At the TASK level, interstitial H near the interface of SiO₂ on the polar faces of 4H-SiC (2.0 Å into the amorphous SiO2 from interface 2, the C face, (000-1), of 4H-SiC against SiO2, bonded to 1 O at charge +1, bonded to 1 C at charge -1) (remark: one site in one model; shallow levels aren't counted; the H stays a proton, with its electrons on the stack's own atoms; its depth differs with its charge) shows a favored charge state with the Fermi energy at the 4H-SiC VBM of 1 e and a q at E_F = E_CBM (4H-SiC) of -1 e.